Relaxed structures from a DFT study of the In vacancy at the In core of the perfect 60° dislocation in InP (F-43m)

They can include metastable forms and reference structures, such as a clean host or a free molecule. Learned potentials proposed many of the starting structures, and made any amorphous part.

The defect in the dipole's cell (In287P288, charge -3), relaxed in r2SCAN:
575
Lattice="19.6787 -20.5315 -0.9592 23.5939 20.5315 0.4259 0 0 16.707" pbc="T T T"
P 23.924 -3.883 -0.067
In 19.069 -2.996 -0.069
In 26.318 -3.02 -0.058
P 16.72 -3.896 0.039
P 21.695 -7.556 0.1
P 29.074 -7.2 0.136
In 23.967 -6.491 0.084
P 31.567 -3.576 0.092
P 21.516 -17.52 0.213
In 23.968 -16.602 0.204
P 24.109 -14.058 0.226
In 26.544 -13.232 0.229
P 26.601 -10.657 0.191
In 29.02 -9.821 0.217
In 16.954 -6.449 0.207
In 31.489 -6.24 0.192
P 11.419 -0.635 0.237
In 16.82 -16.652 0.274
P 16.981 -14.115 0.344
In 19.356 -13.072 0.272
P 19.7 -10.584 0.281
In 14.659 -9.858 0.4
P 14.571 -7.323 0.409
In 34.186 -2.895 0.41
P 12.26 -10.709 0.537
In 12.07 -3.089 0.451
In 9.838 -6.617 0.642
P 42.137 -0.46 0.587
In 37.47 0.445 0.619
P 34.996 -0.419 0.697
P 7.416 -7.33 0.768
P 9.804 -4.129 0.799
P 38.01 2.958 0.773
In 5.356 -2.926 0.931
In 33.454 4.068 0.944
In 35.872 7.308 0.893
P 33.449 6.573 1.005
P 6.036 -0.444 1.142
In 1.319 0.493 1.107
P 31.094 3.184 1.073
In 31.026 10.686 1.109
In 8.573 0.392 1.164
P 9.209 2.904 1.195
In 28.663 7.354 1.177
P 28.624 9.878 1.209
In 11.789 3.609 1.28
P 11.766 6.255 1.256
P 26.313 6.422 1.303
In 14.177 7.207 1.319
P 14.203 9.824 1.257
P 21.486 9.813 1.342
In 16.635 10.671 1.324
In 23.883 10.695 1.308
P 16.721 13.257 1.328
P 23.951 13.251 1.347
In 26.346 14.157 1.299
P 16.853 2.951 1.442
In 26.445 3.874 1.355
P 19.113 6.388 1.38
In 21.516 7.249 1.368
In 19.166 14.096 1.368
P 19.398 16.658 1.437
P 26.541 16.704 1.395
In 21.857 17.558 1.44
P 14.923 -0.563 1.472
P 24.106 2.955 1.465
In 19.259 3.818 1.469
In 17.266 0.395 1.628
P 22.156 -0.474 1.715
P 29.318 -0.424 1.709
In 24.516 0.413 1.703
P 22.841 -10.573 2.042
P 20.277 -3.887 2.033
In 22.649 -3.02 1.982
In 31.417 0.854 2.025
In 20.561 -6.479 2.074
P 27.67 -3.822 2.065
In 15.517 -3.022 2.106
In 30.1 -2.912 2.115
In 18.277 -9.88 2.228
P 25.345 -7.277 2.165
In 27.743 -6.415 2.2
In 20.363 -16.604 2.3
P 20.537 -14.072 2.326
In 22.939 -13.074 2.311
P 30.265 -10.726 2.314
In 25.253 -9.882 2.267
P 18.144 -7.304 2.289
P 32.722 -7.166 2.303
P 17.944 -17.562 2.351
In 15.825 -13.219 2.426
P 15.843 -10.688 2.476
In 13.384 -6.489 2.506
In 35.189 -6.391 2.453
P 13.227 -3.965 2.517
P 35.385 -3.81 2.506
In 11.067 -9.909 2.64
In 37.902 -2.987 2.57
P 11.025 -7.401 2.712
P 38.563 -0.484 2.7
In 41.018 0.451 2.68
In 34.045 0.683 2.826
In 6.29 -6.439 2.874
In 8.776 -3.173 2.915
In 36.958 3.928 2.873
P 6.372 -3.906 3
P 34.562 3.163 3.01
P 37.023 6.45 2.966
In 32.267 7.377 3.109
P 2.442 -0.421 3.191
In 4.914 0.482 3.223
P 5.471 3.004 3.245
In 29.918 4.048 3.173
P 32.228 9.889 3.181
P 9.524 -0.732 3.284
In 7.979 3.811 3.278
P 8.091 6.388 3.279
P 29.872 6.558 3.252
In 10.548 7.186 3.331
In 12.984 10.737 3.329
In 27.448 10.728 3.31
In 13.563 0.252 3.437
P 13.135 2.837 3.391
P 27.647 3.009 3.449
P 15.448 6.368 3.424
In 25.113 7.279 3.395
P 17.86 9.81 3.418
P 25.069 9.831 3.389
In 20.278 10.667 3.431
P 27.483 13.265 3.374
In 22.778 14.119 3.443
In 15.549 3.778 3.499
In 22.891 3.834 3.541
P 22.735 6.393 3.459
In 17.868 7.231 3.459
P 20.361 13.234 3.453
P 23.006 16.674 3.521
In 25.429 17.602 3.495
P 20.513 2.961 3.576
P 18.539 -0.469 3.758
P 25.755 -0.48 3.827
In 20.911 0.409 3.767
In 28.069 0.491 3.759
P 23.924 -3.867 4.105
In 19.064 -3.001 4.092
In 26.326 -3.011 4.112
In 21.848 -9.877 4.248
In 24.095 -6.449 4.236
P 16.717 -3.896 4.214
P 26.624 -10.668 4.348
P 21.7 -7.287 4.268
P 29.077 -7.198 4.306
P 31.568 -3.576 4.267
P 21.512 -17.521 4.382
In 16.819 -16.661 4.444
In 23.971 -16.629 4.376
P 24.123 -14.078 4.383
In 19.37 -13.211 4.415
In 26.562 -13.246 4.406
P 19.396 -10.667 4.413
In 29.046 -9.819 4.39
In 16.945 -6.446 4.354
In 31.494 -6.239 4.366
P 11.421 -0.635 4.415
P 16.962 -14.116 4.512
In 14.653 -9.852 4.562
P 14.569 -7.32 4.583
In 12.069 -3.089 4.625
In 34.189 -2.894 4.586
P 12.259 -10.708 4.714
In 9.837 -6.617 4.817
P 42.136 -0.46 4.762
In 37.471 0.444 4.795
P 7.416 -7.33 4.944
P 34.996 -0.417 4.873
P 38.008 2.959 4.949
P 9.804 -4.128 4.975
In 5.356 -2.925 5.108
In 33.454 4.068 5.12
In 35.872 7.309 5.067
P 33.449 6.574 5.182
P 6.035 -0.443 5.316
In 8.571 0.39 5.339
In 1.318 0.488 5.281
P 31.094 3.186 5.25
In 31.025 10.686 5.285
P 9.209 2.901 5.37
P 11.769 6.253 5.431
In 28.663 7.353 5.354
P 14.204 9.825 5.432
P 28.623 9.878 5.386
In 11.79 3.607 5.457
In 26.445 3.874 5.532
P 26.313 6.422 5.48
In 14.179 7.207 5.496
In 21.516 7.248 5.544
P 21.486 9.812 5.518
In 16.636 10.671 5.501
In 23.884 10.694 5.484
P 16.722 13.257 5.504
P 23.95 13.251 5.524
In 19.167 14.096 5.545
In 26.346 14.157 5.476
P 14.923 -0.563 5.649
P 16.854 2.95 5.618
P 24.106 2.955 5.642
In 19.26 3.817 5.645
P 19.113 6.387 5.556
P 19.398 16.658 5.613
P 26.541 16.704 5.572
In 21.857 17.557 5.616
In 17.266 0.393 5.804
P 22.157 -0.474 5.893
P 29.319 -0.422 5.887
In 24.518 0.414 5.881
P 20.28 -3.868 6.212
P 27.672 -3.814 6.242
In 22.66 -3.013 6.167
In 31.418 0.857 6.202
In 20.51 -6.435 6.349
In 15.513 -3.021 6.282
In 30.106 -2.907 6.291
P 22.976 -10.658 6.449
In 25.398 -9.839 6.437
P 25.364 -7.256 6.358
In 27.777 -6.401 6.379
P 17.939 -17.562 6.527
In 20.364 -16.636 6.479
P 20.525 -14.088 6.518
In 22.95 -13.215 6.481
P 30.273 -10.727 6.492
In 18.225 -9.833 6.504
P 18.117 -7.282 6.469
P 32.724 -7.165 6.48
In 15.824 -13.227 6.609
In 35.192 -6.39 6.63
P 15.824 -10.691 6.651
In 13.381 -6.486 6.681
P 13.225 -3.963 6.694
P 35.386 -3.809 6.683
In 37.904 -2.987 6.746
In 11.066 -9.908 6.817
P 11.024 -7.4 6.888
P 38.563 -0.483 6.877
In 41.018 0.447 6.856
In 34.047 0.684 7.004
In 36.958 3.928 7.05
In 6.29 -6.439 7.051
In 8.776 -3.175 7.092
P 37.023 6.452 7.142
P 6.371 -3.906 7.177
P 34.562 3.164 7.187
In 32.267 7.378 7.286
P 2.441 -0.421 7.367
In 4.915 0.475 7.401
P 5.473 2.998 7.425
In 29.918 4.049 7.351
P 29.872 6.559 7.429
P 32.227 9.889 7.358
P 9.523 -0.733 7.459
In 7.984 3.802 7.455
P 8.1 6.382 7.457
In 10.558 7.184 7.509
In 12.993 10.738 7.507
In 27.448 10.728 7.487
In 13.563 0.251 7.616
P 13.137 2.836 7.568
P 27.647 3.01 7.627
P 15.449 6.368 7.6
P 22.735 6.393 7.636
In 17.869 7.231 7.636
In 25.113 7.279 7.572
P 17.86 9.81 7.594
P 25.069 9.831 7.566
In 20.279 10.667 7.607
P 20.362 13.234 7.63
P 27.482 13.265 7.551
In 22.778 14.119 7.62
In 15.551 3.778 7.675
In 22.892 3.834 7.718
P 23.006 16.674 7.697
In 25.429 17.601 7.672
P 20.514 2.961 7.752
P 18.541 -0.469 7.936
In 20.912 0.41 7.947
In 28.071 0.492 7.937
P 25.756 -0.478 8.006
P 23.928 -3.86 8.29
In 19.062 -2.996 8.284
In 26.333 -3.007 8.295
In 24.113 -6.433 8.442
P 16.714 -3.89 8.393
P 31.569 -3.573 8.445
P 26.636 -10.672 8.545
P 21.706 -7.261 8.475
P 29.083 -7.196 8.49
In 31.503 -6.236 8.545
P 21.514 -17.523 8.567
In 16.818 -16.665 8.627
In 23.976 -16.643 8.559
P 24.133 -14.084 8.581
In 26.577 -13.256 8.584
In 19.363 -13.227 8.62
P 19.381 -10.676 8.619
In 21.793 -9.827 8.555
In 29.064 -9.815 8.57
In 16.931 -6.434 8.561
P 11.418 -0.635 8.591
P 16.958 -14.117 8.695
In 14.65 -9.85 8.754
P 14.561 -7.319 8.762
In 12.068 -3.088 8.805
In 34.192 -2.894 8.764
P 12.258 -10.708 8.891
P 42.136 -0.459 8.94
In 9.837 -6.617 8.995
In 37.472 0.444 8.973
P 7.416 -7.33 9.121
P 34.998 -0.416 9.05
P 38.007 2.961 9.127
P 9.803 -4.128 9.153
In 35.873 7.309 9.247
In 5.356 -2.927 9.285
In 33.455 4.069 9.298
P 31.095 3.187 9.427
P 33.45 6.575 9.358
P 6.035 -0.445 9.496
In 8.573 0.387 9.517
In 1.319 0.483 9.461
P 9.212 2.899 9.548
In 28.663 7.354 9.531
In 31.026 10.686 9.463
In 11.793 3.605 9.634
P 11.772 6.252 9.611
P 14.207 9.824 9.61
P 28.624 9.879 9.563
In 26.445 3.875 9.71
P 19.114 6.387 9.733
P 26.313 6.423 9.657
In 14.182 7.206 9.673
In 21.516 7.249 9.721
P 21.486 9.813 9.695
In 16.639 10.671 9.678
In 23.883 10.695 9.661
P 16.722 13.258 9.681
P 23.95 13.251 9.7
In 19.168 14.097 9.722
In 26.346 14.157 9.653
P 26.541 16.705 9.749
P 14.923 -0.564 9.826
P 16.854 2.951 9.794
P 24.106 2.955 9.819
In 19.26 3.817 9.823
P 19.399 16.659 9.791
In 21.858 17.557 9.794
In 17.265 0.394 9.983
P 22.158 -0.473 10.072
P 29.32 -0.421 10.064
In 24.519 0.415 10.061
P 20.279 -3.866 10.395
P 27.673 -3.812 10.423
In 22.66 -3.011 10.36
In 31.42 0.858 10.378
In 15.514 -3.019 10.469
In 30.107 -2.906 10.471
In 25.4 -9.836 10.637
P 25.365 -7.253 10.55
In 20.511 -6.429 10.588
In 27.779 -6.399 10.565
P 17.939 -17.561 10.709
In 20.364 -16.634 10.666
P 20.526 -14.086 10.711
In 22.951 -13.211 10.682
P 22.978 -10.653 10.664
P 30.274 -10.726 10.674
In 18.229 -9.83 10.742
P 18.118 -7.279 10.654
P 32.725 -7.165 10.659
In 15.826 -13.226 10.802
P 15.826 -10.69 10.833
In 35.192 -6.39 10.808
In 13.382 -6.486 10.868
P 13.224 -3.963 10.871
P 35.386 -3.809 10.86
In 37.904 -2.987 10.924
In 11.069 -9.908 10.999
In 41.019 0.448 11.036
P 11.025 -7.4 11.066
P 38.563 -0.482 11.055
In 6.29 -6.438 11.228
In 34.047 0.684 11.181
In 36.959 3.929 11.23
In 8.776 -3.173 11.27
P 37.024 6.453 11.321
P 6.371 -3.905 11.355
P 34.563 3.165 11.364
P 2.441 -0.42 11.548
In 29.918 4.05 11.528
In 32.268 7.378 11.463
P 32.23 9.89 11.535
P 9.523 -0.733 11.638
In 4.915 0.476 11.581
P 5.473 3 11.609
In 7.984 3.803 11.632
P 8.099 6.382 11.64
P 29.873 6.559 11.606
P 13.137 2.836 11.746
In 10.558 7.184 11.686
In 25.113 7.28 11.749
P 25.069 9.832 11.743
In 12.993 10.738 11.684
In 27.448 10.729 11.664
P 27.483 13.266 11.728
In 13.565 0.251 11.794
P 27.647 3.011 11.803
P 15.449 6.368 11.778
P 22.735 6.395 11.812
In 17.869 7.232 11.813
P 17.86 9.811 11.772
In 20.279 10.667 11.785
P 20.362 13.234 11.807
In 22.778 14.119 11.797
In 25.43 17.602 11.85
P 20.514 2.962 11.929
In 15.551 3.777 11.853
In 22.892 3.835 11.896
P 23.007 16.674 11.875
P 18.539 -0.464 12.111
In 20.912 0.412 12.127
In 28.071 0.493 12.115
P 25.757 -0.477 12.183
P 23.926 -3.863 12.471
In 19.063 -2.99 12.473
In 26.328 -3.008 12.478
In 24.097 -6.443 12.646
P 16.718 -3.894 12.571
P 31.569 -3.574 12.623
In 23.972 -16.624 12.742
P 26.629 -10.666 12.738
In 29.05 -9.816 12.75
P 21.7 -7.278 12.68
P 29.079 -7.195 12.673
In 31.496 -6.237 12.724
P 21.513 -17.519 12.752
In 16.82 -16.659 12.811
P 24.12 -14.071 12.782
In 19.373 -13.207 12.827
In 26.56 -13.245 12.761
P 19.403 -10.663 12.825
In 16.947 -6.442 12.768
P 11.42 -0.635 12.769
P 16.964 -14.114 12.879
In 21.856 -9.863 12.863
In 14.663 -9.85 12.949
P 14.568 -7.318 12.941
In 34.19 -2.893 12.941
In 12.069 -3.089 12.984
P 12.265 -10.706 13.07
P 42.137 -0.459 13.119
In 9.837 -6.617 13.173
P 34.997 -0.416 13.227
In 37.472 0.446 13.151
P 7.416 -7.33 13.298
P 9.803 -4.128 13.33
P 38.009 2.961 13.305
In 35.874 7.31 13.427
In 5.356 -2.925 13.463
In 33.455 4.069 13.475
P 33.45 6.575 13.535
In 1.319 0.49 13.642
P 31.095 3.186 13.604
In 31.026 10.686 13.639
P 6.035 -0.444 13.675
In 8.572 0.389 13.695
P 9.209 2.901 13.727
In 28.663 7.355 13.708
P 28.624 9.879 13.739
In 11.79 3.607 13.811
P 11.769 6.253 13.789
P 26.314 6.424 13.833
P 14.204 9.825 13.789
In 23.883 10.695 13.838
In 26.346 14.157 13.829
In 26.446 3.876 13.887
P 19.114 6.388 13.91
In 14.179 7.207 13.85
In 21.516 7.249 13.899
P 21.486 9.813 13.872
In 16.636 10.671 13.855
P 16.722 13.257 13.859
P 23.951 13.252 13.877
In 19.167 14.097 13.899
P 26.541 16.704 13.926
P 14.924 -0.564 14.004
P 16.854 2.951 13.972
P 24.107 2.957 13.995
In 19.26 3.818 14
P 19.398 16.659 13.968
In 21.858 17.558 13.971
P 22.158 -0.471 14.247
P 29.32 -0.422 14.241
In 17.267 0.395 14.161
In 24.518 0.416 14.238
In 22.653 -3.013 14.542
P 20.277 -3.872 14.567
P 27.671 -3.819 14.599
In 15.518 -3.02 14.645
In 30.101 -2.91 14.647
In 31.418 0.857 14.557
P 25.35 -7.27 14.739
In 27.747 -6.411 14.743
In 20.365 -16.598 14.846
In 25.262 -9.877 14.8
P 18.146 -7.298 14.832
P 32.723 -7.166 14.836
P 17.946 -17.56 14.886
P 20.538 -14.065 14.908
In 22.938 -13.059 14.857
P 30.265 -10.725 14.854
In 20.562 -6.442 14.853
In 15.829 -13.215 14.987
P 15.856 -10.683 15.013
In 18.305 -9.866 15.025
In 13.385 -6.488 15.045
In 35.189 -6.39 14.984
P 13.227 -3.964 15.048
P 35.385 -3.81 15.037
P 22.853 -10.548 15.072
In 37.903 -2.986 15.101
In 11.068 -9.909 15.173
P 11.025 -7.401 15.243
P 38.564 -0.483 15.231
In 41.019 0.453 15.213
In 6.29 -6.439 15.405
In 8.776 -3.174 15.447
In 34.046 0.684 15.358
In 36.96 3.93 15.408
P 6.372 -3.906 15.531
P 34.563 3.164 15.541
P 37.026 6.453 15.498
In 32.268 7.378 15.64
P 2.442 -0.421 15.724
In 29.918 4.049 15.704
P 32.228 9.889 15.711
P 9.522 -0.733 15.815
In 4.914 0.482 15.758
P 5.471 3.004 15.787
In 7.979 3.811 15.81
P 8.091 6.389 15.816
P 29.873 6.559 15.782
In 27.449 10.729 15.841
P 13.136 2.837 15.923
In 10.548 7.187 15.862
In 25.113 7.28 15.926
P 17.86 9.811 15.949
P 25.07 9.831 15.92
In 12.984 10.737 15.862
P 27.483 13.265 15.905
In 13.564 0.252 15.97
P 27.647 3.01 15.979
In 15.55 3.778 16.029
P 15.448 6.368 15.955
P 22.735 6.395 15.989
In 17.868 7.232 15.99
In 20.278 10.667 15.962
P 20.362 13.234 15.984
In 22.778 14.119 15.974
In 25.429 17.602 16.026
P 20.514 2.963 16.106
In 22.892 3.835 16.072
P 23.007 16.674 16.051
P 18.539 -0.466 16.289
In 20.911 0.412 16.301
In 28.067 0.491 16.29
P 25.755 -0.482 16.358
